Calculations on t-Hf0.5Zr0.5O2 (space group P42/nmc) co-doped with 6.25% Gd and 3.12% Ge on cation sites plus 1.56% compensating V_O per O site (no applied stress, one SQS realization with cell contents Zr15Hf14Gd2GeO63) with r²SCAN+rVV10 yield a mean BEC of Gd of 4.06 e, a mean BEC of Hf of 5.29 e, a mean BEC of Zr of 5.34 e, a mean BEC of Ge of 3.84 e and a mean BEC of O of -2.64 e.